{"formula": "amorphous SiO2 with 4.1 OH groups/nm²", "case": "intact adsorbed BH3, θ = 0.69 nm⁻²", "xc": "r2SCAN on r2SCAN+rVV10 geometries", "remark": "one small patch, and a learned potential made the glass; the surface is metastable, as it has a lower form; at best metastable, as a reacted form is lower", "vacuum level with the adsorbate relative to that of the adsorbate-free surface [eV]": 0.51}
{"formula": "amorphous Al2O3 with 7.2 OH groups/nm²", "case": "intact adsorbed RuCpEt(CO)2, θ = 0.90 nm⁻²", "xc": "r2SCAN on r2SCAN+rVV10 geometries", "remark": "one small patch, and a learned potential made the glass; the surface is metastable, as it has a lower form", "vacuum level with the adsorbate relative to that of the adsorbate-free surface [eV]": -0.43}
{"formula": "Si(100)-(2×1), with one H on each dimer atom", "case": "adsorbed product of the step Si-H* + ZrCl4 → Si-ZrCl3* + HCl, coverage 0.85 per nm²", "xc": "r2SCAN on r2SCAN+rVV10 geometries", "remark": "the product may have lower forms", "vacuum level with the adsorbate relative to that of the adsorbate-free surface [eV]": 0.15}